Calculated properties

Formula, Symmetry, Case, Theory, Remark, Result
NiSi, #62, "interstitial-substitutional H-O pair, with O replacing Ni and displaced from the ideal lattice site,, MnP-type, 96 sites, 4.38 Å separation, no host atom shared as a neighbour, H surrounded by 3 Ni and 2 Si, O by 3 Si", DFT (r2SCAN), not checked against measurements; may include binding to the vacancy beside O, binding energy (positive if they attract) 0.027 eV
[Sb(H3SiO4)(OH)5]− in water, -, "octahedral, singlet, ligand bound by 1 O, protonated at O ×3; ligand, in any protonation state: silicate", B3LYP-D4/C-PCM with no outer waters, -, O-H bond length of the most positive H 0.969 Å; zero-point energy 300.2 kJ/mol; coordination number of Sb 6
W, #229, "[0-11] step (for a miscut toward (100)) on the (211) surface, not reconstructed, height of one monolayer", r²SCAN+rVV10 on rescaled PBEsol geometries, "not checked against measurements; run without spin, though a magnetic state lies lower; fitted to a few narrow terraces", step-step repulsion coefficient A (in an energy per length of A/w² for terraces of width w) -493 meV Å
amorphous In-Ga-O with In:Ga = 1:1, -, "O atom (bonded to 3 In and 1 Ga at 1.97 to 2.40 Å), quenched sample no. 8, free of defects", r²SCAN with semicore states, such values missed their lab check; a learned potential made the glass, quadrupole coupling C_Q of ¹⁷O 4.32 MHz
wurtzite AlN, #186, "Sc-Ca pair (Sc_Al–Ca_Al), charge 0, spin 1/2, about C1 symmetry, nucleus: N with 3 Al at 1.90 to 1.93 Å and 1 Ca at 2.23 Å, with the most spin", hybrid DFT (HSE06), -, net p spin on the atom (in its PAW sphere) 0.493 electrons
Fe in place of Zn at the 180° domain wall on (21-30) in wurtzite ZnO, -, "an IDB* with a kink every 2½ cells, whose step moves those kinks, charge +1, one defect per 89 Å² of wall", PBEsol on r²SCAN+rVV10 geometries, not checked against measurements, barrier for the same area of wall without the defect 0.482 eV
β-Si3N4(0001) surface with 6.0 NH2 and 6.0 NH groups per nm², -, "etch step (*N)2(*NH)SiF + HF(g) + H2O(g) → (*N)2SiF2···*NH2 + H2O(g) (HF adding across the Si-N back bond (to *NH), with H2O as the proton's relay), surface unit cell of 1.50 nm²", transition-state theory on ωB97M-V//r²SCAN+rVV10 with a CCSD(T) cluster correction, r2SCAN+rVV10 missed its lab check on barriers; a lower path may exist, "log10 of the rate constant of crossing the barrier in s⁻¹ (from the adsorbed state, 25 °C) -14.5; log10 of the rate constant of crossing the barrier in s⁻¹ (from the adsorbed state, 250 °C) -3.0; log10 of the rate constant of crossing the barrier in s⁻¹ (from the adsorbed state, 600 °C) 3.2"
a-Al2O3 with 7.2 OH/nm², -, "reaction O-H* + SiMe3(NMe2) → O-SiMe3* + HNMe2 (first ligand exchange), surface cell area 1.11 nm²", rev-vdW-DF2//r²SCAN+rVV10, r2SCAN+rVV10 missed its lab check on barriers; one patch of a glass that a learned potential made; the barrier may be largely the molecule's release from another site; the saddle may be that of another motion, activation barrier (largest rise from a minimum to a saddle) 0.72 eV; reverse barrier (largest rise from a minimum to a saddle) 1.29 eV
monoclinic HfO2, #14, "W-Si pair (W_Hf–Si_Hf), charge +1, spin 1/2, about C1 symmetry, nucleus: W with 7 O at 1.91 to 2.22 Å, part of the defect and with the most spin", DD-PBE0 on HSE06 geometries, "transition-metal guests' couplings missed their lab check; much of the isotropic part may be the PAW potential's error; the PAW potential made test molecules' isotropic parts too large; the orbital term is left out, and may be large; the isotropic part lacks core polarization", isotropic ¹⁸³W hyperfine coupling a -194 MHz
InAl3P4, #215, "Cd incorporated on the In sublattice, alloy with an ordered atomic arrangement", hybrid DFT (HSE06), a further charge may be stable; not checked against measurements, highest stable charge 0.00 e; lowest stable charge -1 e
a shorted capacitor of polar (Pca21) Hf0.5Zr0.5O2 (001) between Hf(0001) electrodes, -, "8 cation planes thick, ordered alloy, hcp Hf strained to fit the film, abrupt single-domain model, polarization counted from cubic fluorite, polarized from bottom to top, with one O moved from the film's outermost layer into the electrode at the bottom interface, one per 79 Å², neutral cell", LDA on r²SCAN+rVV10 geometries, the same calculation in r2SCAN+rVV10 missed its lab check; the electrode is strained by up to 5.1%, energy to move that O into the electrode -0.07 eV
Si3Ge (space group P-4m2) in which Bi replaces 3.12% of the Ge atoms (3.8×10²⁰ cm⁻³), -, "atomically ordered alloy, neutral dopants on a regular lattice, r2SCAN cell of the dopant-free crystal, SOC off", LAK on r²SCAN geometries, not checked against measurements; the Fermi level is uncertain; the sampled k-points may miss some valleys, Fermi level above the conduction band edge 0.299 eV
hydrolytic Si–N scission mediated by aqueous H3PO4 in a Si(NH2)3-NHSiH3 cluster representing silicon nitride, -, "plus 3 explicit H2O, etchant conc. 1 M, proceeding associatively", PBE0-D3(BJ)/SMD//B3LYP-D4, "this method missed its lab check; probably overstates the barrier, as another protonated group would leave first; a lower path may exist; ωB97M-V's Si-N barriers are far below those from measured etch rates", "Gibbs energy barrier at 25 °C (largest rise from the reactants or any minimum reached first) 37.0 kJ/mol; log10 of the Eyring rate per bond in s⁻¹ (25 °C, 1 mol/L of etchant) 6.3"
P at the Σ9 (114)[1-10] symmetric tilt grain boundary in fcc Cu, -, one solute atom per 1.08 nm², RPBE, only its sign in r2SCAN was checked against measurements; the fracture surfaces are metastable, Rice-Wang change in the work of separation per solute atom (negative if embrittling) (solute left where the cleavage finds it) -0.41 eV
"bare tetragonal SrTiO3(001), TiO2-ended", -, "ordered monolayer of the phosphonic acid C8H19O3P (R-PO(OH)2 → RPO3H* + H*, R = octyl, H* on a surface anion)", optB88-vdW on rev-vdW-DF2 geometries, "not checked against measurements; a small difference, which magnifies errors", "reaction energy per added molecule (on going from 2.20 to 3.30 per nm², negative if favourable) -4.6 eV"
cobalt atom replacing aluminum at the Σ3 [1-10](111) symmetric tilt grain boundary in IrAl of CsCl type, -, 0.62 nm² per solute atom, DFT (PBEsol), not checked against measurements; the fracture surfaces are metastable, Rice-Wang change in the work of separation per solute atom (negative if embrittling) (solute at its most stable site on either fracture surface) -0.18 eV
the second transition state in the aqueous cleavage of the Si-O bond of Si(OSi(OH)3)2F-OSi(OH)3 (a cluster model of SiO2) by OH⁻, -, "3 further explicit waters, etchant at 1 mol/L, associative path; at this point: H transfer", B3LYP-D4/C-PCM, -, Si-O distance (bond to the leaving group) 1.741 Å; magnitude of the imaginary frequency 465 cm-1
bare Ir(111) surface, -, "band of the symmetric Ir-Si stretch of SiH bonded to three Ir (one mode per cell) at the reacting site after the step SiH3* → SiH2* + H* (earlier: SiH4 dissociates at its bond to H), 1.0 nm² supercell", rev-vdW-DF2, "not checked against measurements; one H had left the Si atom beforehand, which the equation doesn't show; the product may have lower forms", "infrared intensity (per cell, field normal to the surface) 5.6 km/mol"
TiC, #225, "Bi diffusion via vacancies, occupying the Ti lattice site, associated with a missing Ti atom", PBEsol on r²SCAN geometries, not checked against measurements; a lower path may be missing; activation energies built on it missed their lab check, migration barrier (in all three dimensions) 6.00 eV; top of the highest hop in which the guest moves (above the lowest guest-vacancy pair) 6.00 eV
the reaction NiCp(NO)* → Ni(cyclo[CCHCHCHCH])(NO)* + H* on Ni-terminated δ-Ni2Si(100) (axes b < a < c) precovered with 15.3 Si per nm², -, 1.05 nm² cell, harmonic transition-state theory on rev-vdW-DF2, "this method missed its lab check on clean surfaces' barriers; a lower path, on which other bonds change too, may exist", log10 of the forward rate constant in s⁻¹ (200 °C) -10.5; log10 of the forward rate constant in s⁻¹ (300 °C) -6.4; log10 of the forward rate constant in s⁻¹ (400 °C) -3.6; log10 of the reaction probability per collision from the gas (300 °C) -2.2
"HCO(ads) on HfSi(210) (Si-term., b < c < a)", -, -, rev-vdW-DF2, -, shortest bond from adsorbate C to surface Si 1.91 Å; shortest bond from adsorbate C to surface Hf 2.32 Å; shortest bond from adsorbate O to surface Hf 2.03 Å; C-H bond length within the adsorbate 1.12 Å; C-O bond length within the adsorbate 1.38 Å
BH3 adsorbed on Cl-precovered Mo(321) with 7.2 Cl atoms per nm², -, 1.11 nm² surface supercell, RPBE//rev-vdW-DF2, "the same calculation in rev-vdW-DF2 missed its lab check on clean surfaces; the layer rearranges into a higher form than its reference, and a lower one may exist", adsorption energy (negative if bound) -1.50 eV; change in adsorption energy from the clean surface (positive if weaker) 0.79 eV
α-quartz SiO2, -, "Sn-Sn pair (Sn_Si–Sn_Si), charge -1, spin 1/2, about C1 symmetry, nucleus: O with 1 Si at 1.59 Å and 1 Sn at 1.95 Å, 3.35 Å from the atom with the most spin", r²SCAN on HSE06 geometries, "a lower, rearranged state exists", quadrupole coupling eQVzz/h of ¹⁷O -4.74 MHz; net spin on the atom (in its Voronoi cell) 0.027 electrons
single Si vacancy at the Si-terminated C11b-WSi2(112) surface, -, lowest-energy surface reconstruction found within the (1×1) cell, DFT (r2SCAN), not checked against measurements; may depend on the cell's size; this form of the face wouldn't be stable in equilibrium; may not be converged with the cell's size, "effective formation energy (against the bulk, stoichiometric crystal at 300 °C) 0.96 eV"
HI* → H* + I* on C2H5-precovered Ru(0001) (5.9 C2H5/nm²), -, 1.02 nm² surface supercell, r²SCAN+rVV10//rev-vdW-DF2, "the same calculation in rev-vdW-DF2 missed its lab check on clean surfaces' barriers; the barrier may be too low, as DFT didn't follow the whole path", activation barrier from the adsorbed reactant 0.03 eV; reverse activation barrier from the separately adsorbed products 2.36 eV; energy of the transition state relative to the gas-phase reactant -0.26 eV
α-GaN, -, "Sn-B pair (Sn_Ga–B_Ga), charge +1, C1 symmetry, local vibrational mode: the 2nd highest of 7", PBEsol at r²SCAN's lattice, may lie within the host's longitudinal optical band, harmonic wavenumber 746 cm-1
supported Fe_6 cluster on a single layer of MoSe2, -, no reaction with the surface, rev-vdW-DF2, the same calculation in r2SCAN+rVV10 missed its lab check; rests on an intact structure that is metastable against reacting with the surface; the flat form isn't level, energy of the heaped or upright form less the flat-lying form -1.84 eV
Al2Sc, Fd-3m, "free-standing 0.5 nm thick (100) film, 5 atomic layers, both faces Al-terminated, 300 K, current along the less conductive in-plane <110> axis", PBEsol on rescaled r²SCAN geometries, not checked against measurements, ballistic conductance per width 2.88 G₀/nm; ballistic conductance per cross-sectional area 0.445 ×10¹⁵ S/m²; ratio to the bulk's ballistic conductance per area 0.817; ratio to the bulk's conductivity (at the same constant relaxation time) 0.962
h-BN, -, "C-C pair (C_B–C_B), at the measured lattice, charge +1, spin 1/2, about C2v symmetry, nucleus: B with 3 N at 1.44 to 1.47 Å, 2.5 Å from the atom with the most spin, mean of 2 alike", r²SCAN on HSE06 geometries, in a test radical the isotropic part was over 25% off the all-electron value, isotropic ¹¹B hyperfine coupling a 2.93 MHz; axial ¹¹B hyperfine coupling b (A∥ = a + 2b) 1.36 MHz
metathesis reaction MoO2I2 + BCl3 → MoO2ClI + BCl2I in the gas phase, -, -, ωB97M-V//ωB97X-D3(BJ), not checked against measurements; a lower saddle may exist, "transition-state enthalpy at 298 K (relative to the separated reactants, singlet path, step 1 of 2) 38.5 kJ/mol"
bare Si(001) slab with the (2×1) reconstruction, -, "band of the Ge-H stretch of GeH2 bonded to Ge (the lower in wavenumber of 2 such; one mode per cell) at the reacting site after the step Ge2H6(g) → Ge2H5* + H* (at the two atoms of one dimer (bare Si and bare Ge)), 2.4 nm² supercell", DFT (PBEsol), not checked against measurements; the product may have lower forms, "infrared intensity (per cell, field normal to the surface) 5.2 km/mol"
"single antimony adatom at the B-type step edge, with its triangular microfacet, on rhodium (111)", -, -, transition-state theory on PBEsol, the same calculation in r2SCAN+rVV10 missed its lab check on barriers, rate per path of hopping along the step's foot (25 °C) 23 s⁻¹; rate per path of hopping along the step's foot (100 °C) 3500 s⁻¹; rate per path of hopping along the step's foot (250 °C) 1.1e+06 s⁻¹; rate per path of hopping along the step's foot (400 °C) 2.6e+07 s⁻¹